formula, space group, system, method, remark, result
amorphous ternary oxide containing indium and gallium in a mole ratio of 3 to 1, -, "In atom (bonded to 6 O at 2.12 to 2.26 Å), defect-free, quenched sample 8", HSE06 on r2SCAN geometries, "such values missed their lab check, which had only other elements; a learned potential made the glass", quadrupole coupling C_Q of ¹¹⁵In 162 MHz
AlCTa2, "P63/mmc, #194", "vacancy-assisted Re migration, on Al's site, paired with a vacancy of Al", optB86b-vdW on r2SCAN geometries, not checked against measurements, solute-vacancy binding energy (positive if they attract) 0.06 eV
gas-phase reaction of the iridium amidinate complex Ir(Me-amd)(CO)2 with atomic oxygen to form Ir(CH3NC(CH3)NCH2)(CO)2 and OH, -, "Me-amd: N,N'-dimethylacetamidinate", ωB97X-D3(BJ), -, reaction entropy at 298 K and 1 bar 8.3 J/(mol K); zero-point contribution to the reaction enthalpy -9.8 kJ/mol
"In-Ga-Zn oxide (amorphous, 2:3:1 metal atomic ratio)", -, "O atom (bonded to 2 In and 1 Ga at 1.92 to 2.04 Å), defect-free, quenched sample 8", HSE06 on r2SCAN geometries, such values missed their lab check; a learned potential made the glass, quadrupole coupling C_Q of ¹⁷O 5.36 MHz
bare Ag(111), -, "ordered monolayer of the phosphonic acid C11H26NO3P (R-PO(OH)2 → RPO3H* + ½ H2, R = 11-aminoundecyl), 3.97 molecules per nm², 2 per cell", optB88-vdW on rev-vdW-DF2 geometries, not checked against measurements; noisy by about 0.05 eV, work function of the uncoated surface 4.81 eV
diamond-cubic germanium, -, "Bi–S defect pair (Bi(Ge)–S(Ge)), at the measured lattice, charge 0, spin 1/2, about Cs symmetry, nucleus: Ge with 4 Ge at 2.45 Å, 6.22 Å from the atom with the most spin", HSE06, this charge is never the stable one; sensitive to the k-mesh; the isotropic part lacks core polarization, principal ⁷³Ge hyperfine value (smallest in size) -8.11 MHz; principal ⁷³Ge hyperfine value (middle in size) -8.23 MHz; principal ⁷³Ge hyperfine value (largest in size) -9.12 MHz
silicon carbide (SiC), "P63mc, #186", "substitutional P on the C site at the Si core of the basal 90° Shockley partial dislocation, 4H polytype, Burgers vector 1/3⟨1-100⟩, line along ⟨11-20⟩, glide plane (0001), core structure: glide set, with the single-period reconstruction, one defect per 12.3 Å of line", r2SCAN, this method missed its lab check in Si, "binding energy to the dislocation (positive if they attract, Fermi level 0.51 eV above the valence band) 1.66 eV; binding energy to the dislocation (positive if they attract, Fermi level 2.07 eV above the valence band) 1.66 eV"
first transition state in the aqueous oxidation of the Si-Ge bond of SiH(GeH3)(OH)-GeH3 (a cluster model of SiGe) by H2O2 with F⁻, -, "3 further explicit waters, etchant at 1 mol/L, its parts already together, multistep oxidation; at this point: Si-O forms and H transfer", ωB97M-V/SMD//B3LYP-D4, -, Si-Ge Wiberg bond order (bond to the leaving group) 0.92; intrinsic atomic orbital charge on the central Si 0.84 e; intrinsic atomic orbital charge on the leaving Ge 0.15 e; Si-O Wiberg bond order (forming bond) 0.23
glassy Ga2O3, -, "O atom (bonded to 3 Ga; 3.62 Å from the defect) at interstitial H (charge -1; as a hydroxyl; nearest metals Ga at 2.4 Å, Ga at 2.4 Å, Ga at 2.9 Å, Ga at 3.3 Å and Ga at 3.4 Å)", r2SCAN, "not checked against measurements; a learned potential made the glass; metals trap two of the electrons; includes a lasting rearrangement of the glass; without the cell's charged background, about 0.2 eV higher per unit of positive charge; with the core hole its sign may differ", initial-state O 1s binding-energy shift (relative to its element's mean in the defect-free film) -0.04 eV; initial-state O 1s binding-energy shift (relative to the same atom without the defect) 0.16 eV
clean InAs(110) surface, -, "reaction GaCl3(g) → GaCl2* + Cl* (dissociative adsorption; GaCl2 goes to the As atom and Cl to the In atom) at two bonded surface atoms (bare In and bare As), 1.57 nm² cell", HSE06-D3(BJ)//r2SCAN+rVV10, r2SCAN+rVV10 missed its lab check on barriers, activation barrier (from the adsorbed state) 0.83 eV; transition-state energy (relative to the separated reactants) -1.67 eV; reverse barrier 0.33 eV
zinc-blende gallium arsenide, "F-43m, #216", "substitutional Cr on the Ga site (Cr(Ga)), charge 0, spin 3/2, about C3v symmetry, nucleus: Ga with 4 As at 2.44 to 2.45 Å, 4.1 Å from the atom with the most spin, mean of 3 alike", r2SCAN on HSE06 geometries, the isotropic part lacks core polarization; in a test radical the isotropic part was over 25% off the all-electron value, isotropic ⁶⁹Ga hyperfine coupling a 48.9 MHz; axial ⁶⁹Ga hyperfine coupling b (A∥ = a + 2b) 1.78 MHz
amorphous ternary oxide containing indium and zinc in a mole ratio of 1 to 2, -, "Zn atom (bonded to 4 O; 3.68 Å from the defect) at an O vacancy holding two H (charge 0; as two H on metals; the missing O was bonded to 1 In and 3 Zn; nearest metals Zn at 1.8 Å, In at 1.8 Å, Zn at 2.2 Å, Zn at 2.7 Å and In at 3.2 Å)", HSE06 on r2SCAN geometries, such values missed their lab check; a learned potential made the glass, quadrupole coupling C_Q of ⁶⁷Zn -20.3 MHz
amorphous In-Ga oxide (In:Ga = 1:2), -, "In atom (bonded to 5 O; 3.25 Å from the defect) at interstitial H (charge -1; as H on metal; nearest metals Ga at 1.7 Å, In at 1.9 Å, Ga at 3.1 Å, Ga at 3.2 Å and In at 3.2 Å)", LAK on r2SCAN geometries, "such values missed their lab check, which had only other elements; a learned potential made the glass; usually not the lowest form at this charge; includes a lasting rearrangement of the glass", quadrupole coupling C_Q of ¹¹⁵In -141 MHz
amorphous ternary oxide containing indium and zinc in a mole ratio of 1 to 5, -, "O atom (neighbours Zn at 1.90 Å (which has 4 O), Zn at 1.95 Å (4 O), In at 2.06 Å (5 O); 2.81 Å from the defect) at an O vacancy holding two H (charge 0; as two H on metals; the missing O was bonded to 4 Zn; nearest metals Zn at 1.9 Å, Zn at 1.9 Å, Zn at 2.3 Å, Zn at 2.4 Å and Zn at 3.1 Å)", HSE06 ΔSCF on r2SCAN geometries, not checked against measurements; a learned potential made the glass, core-level O 1s binding-energy shift (relative to its element's mean in the defect-free film) -0.68 eV
isolated iron adatom on an unsupported 2H-MoTe2 monolayer, -, -, rev-vdW-DF2, the same atoms are lower as another defect; such values missed their lab check, transition level above valence band (+1/0) 0.22 eV; transition level below conduction band (+1/0) 0.88 eV; transition level relative to the vacuum level (+1/0) -4.86 eV; transition level above valence band (0/-1) 1.27 eV; transition level below conduction band (0/-1) -0.16 eV; transition level relative to the vacuum level (0/-1) -3.81 eV
aqueous [As(C2H4NO2)2(OH)], -, "seesaw, singlet, ligand bound by 2 amine N and 1 carboxyl O; ligand, in any protonation state: glycinate", B3LYP-D4/C-PCM with 12 explicit outer waters, a species may have a lower form, mean bond length from As to the ligand's carboxyl O 1.901 Å; mean bond length from As to the ligand's amine N 2.216 Å; mean bond length from As to hydroxide 1.782 Å; number of hydrogen bonds donated to the outer waters 2; number of hydrogen bonds accepted from the outer waters 6